Simulation summary

ordered Hf0.5Zr1.5N [R-3m, no. 166]; r²SCAN+rVV10, with faces that a learned potential relaxed and DFT didn't; E_form of a 5 nm particle from MLFF-relaxed slabs not re-relaxed in DFT: -1.061 eV per atom
orthorhombic Ba2SiO4 [Pnma, no. 62]; r²SCAN+rVV10, with faces that a learned potential relaxed and DFT didn't; E_form of a 5 nm particle from MLFF-relaxed slabs not re-relaxed in DFT: -3.218 eV per atom
Hg3Tl2Se4 [C2/c, no. 15]; r²SCAN+rVV10, with faces that a learned potential relaxed and DFT didn't; E_form of a 5 nm particle from MLFF-relaxed slabs not re-relaxed in DFT: -0.257 eV per atom
Zn3Te2Se [Cc, no. 9]; r²SCAN+rVV10, with faces that a learned potential relaxed and DFT didn't; E_form of a 5 nm particle from MLFF-relaxed slabs not re-relaxed in DFT: -0.517 eV per atom
AlPtHf [Pnma, no. 62]; r²SCAN, with faces that a learned potential relaxed and DFT didn't; E_form of a 5 nm particle from MLFF-relaxed slabs not re-relaxed in DFT: -0.804 eV per atom
orthorhombic Al6Mn, face: (1 1 0); r²SCAN, with faces that a learned potential relaxed and DFT didn't; E_form of a 5 nm particle from MLFF-relaxed slabs not re-relaxed in DFT: 0.058 eV per atom
AgCuCdSiS4 [Pc]; r²SCAN+rVV10, with faces that a learned potential relaxed and DFT didn't; E_form of a 5 nm particle from MLFF-relaxed slabs not re-relaxed in DFT: -0.513 eV per atom
SrHf(AsO4)2 [C2/m]; r²SCAN, with faces that a learned potential relaxed and DFT didn't; E_form of a 5 nm particle from MLFF-relaxed slabs not re-relaxed in DFT: -2.287 eV per atom